Simulation summary

- scandium oxide (Sc$_{2}$O$_{3}$) [R$\bar{3}$c, #167]: DFT-PBEsol cell length a 5.322 Å, lattice parameter c 14.15 Å, ρ 3.957 g/cm3, mean nearest-neighbor separation 2.060 Å, minimum distance from Sc to any other atom 2.060 Å; vs observed: Sc2O3 (body-centred cubic, Ia-3): density = 3.864 g/cm³
- Ge$_{3}$Si$_{3}$N$_{8}$ [P$\bar{6}$, #174], (0001)-plane biaxial strain: +0.8%: PET-OMat-S (machine-learned potential) V/N 11.8 Å³ per atom
- copper chromium disulfide (CuCrS$_{2}$) [R3m, #160], (0001)-plane biaxial strain: +2%: DFT-PBE magnetic moment per atom 0.75 μB/atom
- Sr$_{2}$ZrNbO$_{6}$ [I4/m, #87]: DFT-PBEsol density of electronic states g(E) within roughly 0.2 eV on either side of the Fermi level 0.231 states/eV per atom, total energy with respect to the P4/mmm structure -22.19 meV per atom
- LaZn$_{3}$Si$_{2}$ [P6/mmm, #191], initial structure: P63/m: rev-vdW-DF2 (remark: doubtful: it includes the strain energy of another functional's geometry) total energy with respect to the P6/mmm structure 4.42 meV per atom
- RhCu [P$\bar{6}$m2, #187], (0001)-plane biaxial strain: -2%: SCAN average in-plane normal stress (+ tensile, − compressive) -10.04 GPa
- CoNiSi$_{2}$ [Pmm2, #25]: DFT-r2SCAN (remark: doubtful: it includes the strain energy of another functional's geometry) E$_{f}$ -0.38 eV/atom
- Sn$_{5}$S$_{3}$Se$_{7}$ [Cm, #8]: PET-OMat-S+D3(BJ) (machine-learned potential) (remark: without LO-TO splitting) highest-frequency Γ mode without LO–TO splitting 296 1/cm
- TiMo$_{2}$NbS$_{8}$ [P3m1, #156], under uniaxial strain of -2% in the [1$\bar{1}$00] direction: r2SCAN+rVV10 density of electronic states g(E) within roughly 0.4 eV on either side of the Fermi level 0.268 states/eV per atom
- Ruddlesden-Popper Sr2SnO4 [I4/mmm], -1% biaxial strain in the (100) plane: PET-OMAD-S (machine-learned potential) V/N 14.5 Å³ per atom
- 4H-silicon carbide, +1.2% [11$\bar{2}$0]/[1$\bar{1}$00] shear strain: DFT-PBEsol strain-induced change in total energy 0.891 meV per atom, τ$_{shear}$ 2.294 GPa
- PdNi$_{3}$Si$_{4}$ [Pm, #6], under uniaxial strain of -1.2% in the [001] direction: GFN1-xTB (tight binding) (remark: doubtful: it relaxed to a cell whose proportions differ from the given one's by over 8%) V/N 14.3 Å³ per atom